Computed values

Task: estimate the DFT (r2SCAN) result for melilite-type Sr₂ZnGe₂O₇ (metal: Ag, role: anode).
Answer: gravimetric Ag capacity (0.05 V lower cut-off) 0 mAh/g